Calculated properties

SeO3 in Cmcm, pressure: 2 GPa by r²SCAN (remark: doubtful) -> mh* (harmonic average over directions) 2.790 mₑ